DFT results

| formula | symmetry | case | theory | result |
|---|---|---|---|---|
| In6AuCuPt4La6 | P-62m | - | PET-MAD-S 1.6 (machine-learned potential) | bulk modulus 77 GPa |
| ordered MgSn1.5Ge0.5O3 | Cm | - | hybrid DFT (HSE06) | median energy of the optical transitions 6.050 eV |
| ordered Mg0.5Zn0.5Se | Pmc2_1 | substitutional chlorine on the selenium site (ClSe) (site 2 of 2), 1 in 16 | hybrid DFT (HSE06) | computed widest gap near the Fermi level 2.794 eV; computed gap between filled and empty levels 0.000 eV |
| ordered HfSe0.5S1.5 | Pm | - | HSE06+D3(BJ) | energy of mixing from HfS2 and HfSe2 in the R-3m structure 2.308 meV/atom |